Simulation summary

[DFT-r2SCAN] (0 1 0) orthorhombic ZnGa2GeN4 surface [Pmc21] (remark: may be polar): specific surface energy = 2.20 J/m²
[r²SCAN+rVV10] (0 0 1) monoclinic KNa3InGa3BiSb15 surface [Pm]: specific surface energy = 0.48 J/m²